Computed values

## Ru2GaAlGe (space group I4mm)
r2SCAN-L results
energy of formation: -0.41 eV/atom

## LaAc2V2N6 (space group C2/m)
r2SCAN results
net moment: 0.00 μB/atom

## Fe2Te (space group P63/mcm)
r2SCAN results
density: 6.96 g/cm³
energy above competing phases: 75 meV/atom
cohesive energy: 3.88 eV/atom
states at Fermi level: 0.41 per eV per atom

## K2PbCdSe4 (space group I-42m)
r2SCAN+rVV10 results
density: 5.24 g/cm³
energy above competing phases: 44 meV/atom
cohesive energy: 3.02 eV/atom

## Cu4Be (space group I4/m)
r2SCAN results
calculated band gap: 0.00 eV

## (105) Pd2Al5 surface (space group I4/mmm)
PBEsol results
surface energy: 1.21 J/m2

## ordered Mg0.75Zn0.25O (space group I4/mmm)
r2SCAN+rVV10 results
volume: 9.3 Å³/atom

## CaIrO3 (space group P21/m)
r2SCAN results
shear modulus: 77 GPa
Young's modulus: 201 GPa